r²SCAN molecular dynamics run on β-Si3N4(0001) surface with 6.0 OH/nm² and 6.0 NH/nm², one impact of a neutral 25 eV Ar atom, incident along the normal, on a line that passes 1.51 Å from H 1.1 Å above the top and 0.44 Å from H 0.5 Å above the top, slab at 0 K (remark: not checked against measurements; one trajectory, not a mean) finished: E_kin(reflected Ar) = 4.60 eV, kinetic energy of reflected argon normalised to its impact energy (E/E0) = 18.4 %, θ_out of reflected Ar w.r.t. the surface normal = 18 degrees, Ar scattering angle on reflection (0 = undeflected) = 162 degrees